Simulation summary

harmonic transition-state theory on r2SCAN+rVV10//rev-vdW-DF2 predicts that the formation of tmm* and H* from CH3C(CH2)CH2* on the (10-11) surface of ruthenium (tmm: trimethylenemethane) (remark: the same calculation in rev-vdW-DF2 missed its lab check on barriers) has a lg(k_fwd/s⁻¹) at 200 °C of 8.5, a lg(k_fwd/s⁻¹) at 300 °C of 9.2, a lg(k_fwd/s⁻¹) at 400 °C of 9.7 and a log10 of the backward rate constant in site⁻¹ s⁻¹ at 300 °C and unit coverages of 5.2.

harmonic transition-state theory on rev-vdW-DF2 gives MoOCl4(ads) → MoCl4(ads) + O(ads) on Mo(110) at a Cl precoverage of 5.3 nm⁻² (surface cell area 1.12 nm²) (remark: this method missed its lab check on clean surfaces' barriers; the layer rearranges into a higher form than its reference, and a lower one may exist; it may split as it lands; the saddle has no imaginary mode on a rigid slab; the barrier may be too low, as DFT didn't follow the whole path) a lg(k_fwd/s⁻¹) at 200 °C of 7.8, a lg(k_fwd/s⁻¹) at 300 °C of 8.7, a lg(k_fwd/s⁻¹) at 400 °C of 9.2 and a log10 of the backward rate constant in site⁻¹ s⁻¹ at 300 °C and unit coverages of 1.9.

harmonic transition-state theory on rev-vdW-DF2 predicts that the reaction CH3CH2CH2* → CH3CH2CH* + H* on Ir(211) (remark: this method missed its lab check on barriers) has a lg(k_fwd/s⁻¹) at 200 °C of 12.8, a lg(k_fwd/s⁻¹) at 300 °C of 12.9, a lg(k_fwd/s⁻¹) at 400 °C of 13.0 and a log10 of the backward rate constant in site⁻¹ s⁻¹ at 300 °C and unit coverages of 7.6.

harmonic transition-state theory on r2SCAN+rVV10//rev-vdW-DF2 gives the reaction Rh(chd)* → Rh(cyclo[CH2CHCHCHCHCH])* + H* on Rh(211) (chd: 1,3-cyclohexadiene) (remark: the same calculation in rev-vdW-DF2 missed its lab check on barriers; the slab's lower magnetic state isn't used) a lg(k_fwd/s⁻¹) at 200 °C of 10.9, a lg(k_fwd/s⁻¹) at 300 °C of 11.2, a lg(k_fwd/s⁻¹) at 400 °C of 11.5 and a log10 of the backward rate constant in site⁻¹ s⁻¹ at 300 °C and unit coverages of 5.7.